Calculated properties

compound	system	method	remark	core-level In 3d binding-energy shift (relative to its element's mean in the defect-free film) [eV]
amorphous InGaZnO4	In atom (with a share of the trapped electrons; neighbours O at 2.12, 2.15, 2.26 and 2.29 Å; nearest metal Zn at 2.99 Å; 2.86 Å from the defect) at interstitial H (charge -1; as a hydroxyl; nearest metals Zn at 2.6 Å, Zn at 2.7 Å, In at 2.7 Å, In at 2.9 Å and Zn at 3.4 Å)	HSE06 ΔSCF on r2SCAN geometries	not checked against measurements; a learned potential made the glass; it may ionize in a larger cell; metals trap two of the electrons, and in HSE06 such forms are almost never as stable as charge +1; without the cell's charged background, about 0.2 eV higher per unit of positive charge	-0.89